First-principles data

crystal  symmetry  case  functional  remark  result
Y₃Pd₈Cu  Cm, monoclinic  neutral Pd vacancy (V_Pd) (site 2 of 4), 36-atom cell  r2SCAN  -  mean outward shift of the defect site's first shell of neighbours -0.219 Å; largest shift of a host atom 0.403 Å
Ba₃SrTa₂O₉  P6₃/m, hexagonal  neutral Sr-on-Ba antisite (Sr_Ba) (12-fold site), 30-atom cell  HSE06  -  theoretical widest gap near the Fermi level 5.259 eV; theoretical gap between filled and empty levels 5.259 eV
HfMoGe  Pnma  (001) surface, 12.4 Å film  HSE06  -  density of states within about 0.2 eV of the Fermi level 0.415 states/eV per atom
Ga2Ge2O7  P21/c  -  PBEsol  -  shear modulus (Hill average) 50.40 GPa; Young's modulus (Hill average) 130.8 GPa; Poisson's ratio (Hill average) 0.298; longitudinal speed of sound in a polycrystal 5.924 km/s; transverse speed of sound in a polycrystal 3.178 km/s
CaMgAu₂  P4/mmm, tetragonal  neutral Mg-on-Ca antisite (Mg_Ca), 32-atom cell  r2SCAN  -  mean outward shift of the defect site's first shell of neighbours -0.063 Å; largest shift of a host atom 0.094 Å
trigonal LiNbO₃  -  Sn atom occupying a Li lattice site (Sn_Li), 1 in 8  vdW-DF-cx  doubtful: it includes the strain energy of another functional's geometry  substitution energy 3.80 eV
In2AlAs3  Cmc21  (110) surface, 12.4 Å film  HSE06  -  theoretical band gap 1.75 eV
BaAg₂Al₂  P4/nmm, tetragonal  -  vdW-DF-C09  -  density of states within about 0.4 eV of the Fermi level 0.615 states/eV per atom
CsTiO₆I(112̄0) surface  P312, trigonal  10.4 Å film  PBEsol  -  electron affinity 5.47 eV
CaCu₃Si₄O₁₂  Im3̄, cubic  -  r2SCAN  -  bulk modulus 277 GPa
Mg₃SSe₂(100) surface  Immm, orthorhombic  3.8 Å film  HSE06  -  electron affinity 3.13 eV
Cu2BSe3  Cmc21  (100) surface, 16.4 Å film  PBEsol  -  work function 5.33 eV
Ni₂AuSn₂(112̄0) surface  P3m1, trigonal  8.5 Å film  HSE06  doubtful: it includes the strain energy of another functional's geometry  surface energy 1.10 J/m2
CaTeO₄  I4₁/a, tetragonal  neutral Ca interstitial (Caᵢ), 24-atom cell, from the pure elements  LAK  doubtful: it includes the strain energy of another functional's geometry  formation energy -1.57 eV
CoNi3  R-3m  (11-20) surface, 6.1 Å film  PBEsol  -  magnetic moment 0.95 μB/atom
MgLaYAg  P4mm, tetragonal  -  SevenNet-0 (machine-learned potential)  -  volume 27.7 Å³/atom
AgCu2Al4  R-3m  neutral Cu vacancy, 28-atom cell, from the pure elements  MS-B86bl  doubtful: it includes the strain energy of another functional's geometry  formation energy 0.90 eV
beta-TiCu₄(100) surface  -  8.9 Å film  EAM (force field)  -  surface energy 1.62 J/m2
Zr₃SeTe₅  P3m1, trigonal  -  r2SCAN+D3(BJ)  -  density of states within about 0.4 eV of the Fermi level 0.218 states/eV per atom
Sb2Te3Se2  Cm  -  SevenNet-l3i5+D3(BJ) (machine-learned potential)  doubtful: it relaxed to a cell whose proportions differ from the given one's by over 8%  formation energy -0.02 eV/atom
RbMgAgTe₂  I4̄m2, tetragonal  -  SOGGA  without LO-TO splitting  highest zone-center phonon 259 cm-1
TiTa₂NbMo₄(112̄0) surface  R3̄m, rhombohedral  9.0 Å film  HSE12  -  work function 4.73 eV
Li₃CeBi₂(101̄0) surface  P3̄m1, trigonal  12.1 Å film  PBEsol  -  surface energy 0.91 J/m2
CsCaInBr₆  P312, trigonal  -  PET-OMat-S (machine-learned potential)  -  bulk modulus 10 GPa
MgLaZnIn₂(100) surface  I4̄m2, tetragonal  9.0 Å film  HISS  -  theoretical band gap 0.00 eV
RhNi₃Al₄(110) surface  P4/mmm, tetragonal  8.2 Å film  PBEsol  -  density of states within about 0.2 eV of the Fermi level 0.543 states/eV per atom
Cd₃InAlO₆  R3m, rhombohedral  neutral O vacancy (V_O) (site 2 of 6), 33-atom cell  r2SCAN0  -  theoretical widest gap near the Fermi level 1.101 eV; theoretical gap between filled and empty levels 1.101 eV
CaMgB₈  Pmn2₁, orthorhombic  -  SCAN  doubtful: it includes the strain energy of another functional's geometry  energy of mixing from MgB4 and CaB4 in the Pnma structure 21.78 meV/atom
ZrPtSSe₃  Pm, monoclinic  -  r2SCAN+D3(BJ)  -  lattice constant a 5.957 Å; lattice constant b 3.704 Å; lattice constant c 6.103 Å
Mg₂ZrPt₃  P4/mmm, tetragonal  neutral Pt vacancy (V_Pt) (next to 4 Mg, 4 Pt and 4 Zr), 24-atom cell, from the pure elements  revTPSS  doubtful: it includes the strain energy of another functional's geometry  formation energy 2.59 eV
Ge5Si2C  Cmm2  N substituting for C, 1 in 4  HSE06  doubtful: it includes the strain energy of another functional's geometry  substitution energy 0.24 eV
Y₂ScAlO₆(112̄0) surface  R3̄, rhombohedral  10.9 Å film  r2SCAN  -  mean distance to the nearest neighbour 1.974 Å; distance between the film's outermost nuclei 9.956 Å; shortest distance between two atoms 1.816 Å